Computed values

Cd₂SnO₃ [P-3m1, no. 164] by DFT-r2SCAN => V/N 14.2 Å3/atom
TiCo₄Ge₃ [I4/mmm, no. 139] by DFT-r2SCAN => V/N 12.2 Å3/atom
Sn₂TeO₅ [P-42₁c, no. 114] by DFT-r2SCAN => V/N 17.5 Å3/atom
LaY₂In₃Se₆ [C2/m, no. 12], C2/m order with 56% unlike pairs by PET-OMat-S (machine-learned potential) => V/N 30.1 Å3/atom